We ran PBE0 on Ag2BiGaSe4 (space group I-4) (on the lattice of Ag2InGaSe4) and found that its computed E_g^dir is 2.731 eV. We ran N12 on MgDyAlPb2 (space group P3m1) and found that its net spin moment is 0.9 Bohr magnetons per atom.